Calculated properties

Task: estimate the r²SCAN result for Ag3GeF8 in C222.
Answer: field gradient Vzz (Ge) 4.61 ×10²¹ V/m², field gradient's asymmetry (Ge) 0.18, quadrupole coupling size (Ge) 21.8 MHz and highest NQR line (Ge) 3.63 MHz

Q: What does r²SCAN give for Mg₃Rh₂CuIn₃ in P-62m?
A: The field gradient Vzz (Cu) is 2.10 ×10²¹ V/m², the field gradient's asymmetry (Cu) is 0.00, the quadrupole coupling size (Cu) is 11.1 MHz, the highest NQR line (Cu) is 5.57 MHz, the field gradient Vzz (In) is 12.0 ×10²¹ V/m² and the field gradient's asymmetry (In) is 0.06.

Task: estimate the r2SCAN+U+rVV10 result for Rb₂MnCl₄F₂ in I4/mmm.
Answer: field gradient Vzz (F) 13.0 ×10²¹ V/m² and field gradient's asymmetry (F) 0.00

Task: estimate the r2SCAN+rVV10 result for SrAg₂GeSe₄ in Pmn2₁.
Answer: field gradient Vzz (Ag) -4.62 ×10²¹ V/m², field gradient's asymmetry (Ag) 0.72, field gradient Vzz (Sr) -4.94 ×10²¹ V/m², field gradient's asymmetry (Sr) 0.11, quadrupole coupling size (Sr) 36.4 MHz and highest NQR line (Sr) 6.06 MHz

Q: What does r²SCAN give for ordered HfSb₀.₅As₀.₅ in R3m?
A: The field gradient Vzz (Sb) is -0.40 ×10²¹ V/m², the field gradient's asymmetry (Sb) is 0.00, the quadrupole coupling size (Sb) is 5.30 MHz, the highest NQR line (Sb) is 1.59 MHz, the field gradient Vzz (As) is 1.77 ×10²¹ V/m² and the field gradient's asymmetry (As) is 0.00.

Task: estimate the r²SCAN result for Y₂Rh₅ZnGa₂ in P4/mbm.
Answer: field gradient Vzz (Ga) -2.86 ×10²¹ V/m², field gradient's asymmetry (Ga) 0.35, quadrupole coupling size (Ga) 11.8 MHz and highest NQR line (Ga) 6.03 MHz

Q: What does r²SCAN give for FeAsSe in Pmn2₁?
A: The field gradient Vzz (Se) is 13.3 ×10²¹ V/m² and the field gradient's asymmetry (Se) is 0.03.

Task: estimate the r²SCAN result for BaSc₂Pd₉ in R-3m.
Answer: field gradient Vzz (Ba) 4.61 ×10²¹ V/m², field gradient's asymmetry (Ba) 0.00, quadrupole coupling size (Ba) 26.3 MHz, highest NQR line (Ba) 13.2 MHz, field gradient Vzz (Sc) 0.50 ×10²¹ V/m² and field gradient's asymmetry (Sc) 0.00